Calculated properties

CCSD(T)//ωB97X-D3(BJ) predicts that the gas-phase dissociative ionization e⁻ + ZnEt(iPr) → ZnEt + iPr⁺ + 2 e⁻ (remark: not checked against measurements) has a thermochemical onset at 0 K of 10.17 eV.
RPBE + harmonic transition-state theory on rescaled rev-vdW-DF2 geometries and vibrations gives C diffusion into the Al-terminated Al3Ti(110) surface (1.4 C atoms/nm², from its most stable site on the surface to that up to 2.15 Å deep) (remark: not checked against measurements) a common logarithm of the first-order rate constant (s⁻¹) at 200 °C of 7.4, a common logarithm of the first-order rate constant (s⁻¹) at 300 °C of 8.4 and a common logarithm of the first-order rate constant (s⁻¹) at 400 °C of 9.1.
HSE06 on r2SCAN+rVV10 geometries predicts that polar orthorhombic (Pca21) ZrO2 with Nd on 6.25% of the cation sites and compensating vacancies on 1.56% of the O sites (clamped to the polar phase's (001) plane at +2% biaxial strain, in its own lowest orientation, one quasi-random Zr30Nd2O63 cell) (remark: not checked against measurements) has an energy above the polar Pca2_1 film of -14.2 meV per formula unit.
r2SCAN+rVV10 gives Se-for-S substitution in suspended single-layer penta-PdS2 (remark: not checked against measurements) a neutral-defect formation energy with μ_Se from solid Se and μ_S from α-S of 0.12 eV.
PBEsol ΔSCF on r2SCAN+rVV10 geometries predicts that a C atom (bonded to 2 H and 2 C; one of 2 alike) of intact adsorbed BuPO3H2 on hydroxyl-covered anatase TiO2(001) with a terminal OH density of 4.7 × 10¹⁴ cm⁻² (coverage 0.78 per nm²) (remark: its lab check passed, but had no case like this; the real surface's full reconstruction is left out) has an EB(C 1s) (adsorbate-free surface E_vac = 0, calibrated to one experimental line) of 290.46 eV.
detailed balance with unit sticking on optB88-vdW//rev-vdW-DF2 gives Pt(111) with adsorbed PtF2 (remark: the same calculation in rev-vdW-DF2 missed its lab check on binding energies) a log10(k_des/s⁻¹) at 200 °C of -12.3, a log10(k_des/s⁻¹) at 300 °C of -7.3 and a log10(k_des/s⁻¹) at 400 °C of -3.8.
rev-vdW-DF2 gives atomic P on the Mo/Si-terminated tetragonal MoSi2(110) surface (1.9 P atoms/nm², most stable site) (remark: this method missed its lab check on pure metals) a phosphorus adsorption energy ΔE_ads referenced to PH3(g) − 3/2 H2(g) (negative values are exothermic) of -1.73 eV.
r2SCAN on HSE06 geometries predicts that Fe on Ga's site next to Li on Ga's site in wurtzite GaN (P63mc) (charge +1, spin 3, about Cs symmetry, nucleus: Ga with 4 N at 1.93 to 1.95 Å, 5.57 Å from the atom with the most spin, mean of 2 alike) (remark: may be spin-contaminated; the isotropic part lacks core polarization; in a test radical the isotropic part was over 25% off the all-electron value) has an A_iso(⁶⁹Ga) of -17.6 MHz and a ⁶⁹Ga anisotropic hyperfine parameter b (A∥ = a + 2b) of 0.37 MHz.